Simulation summary

## zero-bias (short-circuit) FE-ZrO2(001) (Pca2_1) capacitor with two NiO2-terminated LaNiO3(001) contacts, 8 cation layers thick, cubic perovskite LaNiO3 electrodes strained to the film, abrupt single-domain model, P relative to cubic fluorite
PBEsol with a finer k-mesh on r2SCAN+rVV10 geometries results
remark: the same calculation in HSE06 missed its lab check; the electrode is strained by up to 5.7%; an electrode reconstructed; sensitive to spin; carriers spilled into the film in r2SCAN+rVV10, so barriers and fields reflect a pinned band edge, not the interface
hole barrier (interface that the polarization points away from): 0.14 eV
hole barrier (interface that the polarization points toward): 0.12 eV

## polar Pca2_1 ZrO2(001) slab between the N faces of two MoN(0001) electrodes shorted together, tFE = 8 cation layers, MoN (NiAs type) strained to the FE, abrupt interfaces, single domain, P referenced to Fm-3m fluorite
TASK on r2SCAN+rVV10 geometries results
remark: the same calculation in HSE06 missed its lab check; the electrode is strained by up to 7.6%; an electrode reconstructed
hole barrier (interface that the polarization points toward): 1.24 eV

## a shorted capacitor of polar (Pca21) Hf0.5Zr0.5O2 (001) between Pt(110) electrodes, 8 cation planes thick, ordered alloy, fcc Pt strained to fit the film, abrupt single-domain model, polarization counted from cubic fluorite
PBEsol with a finer k-mesh on r2SCAN+rVV10 geometries results
remark: the same calculation in HSE06 missed its lab check; the electrode is strained by up to 5.7%; an electrode reconstructed
hole barrier (interface that the polarization points toward): 1.10 eV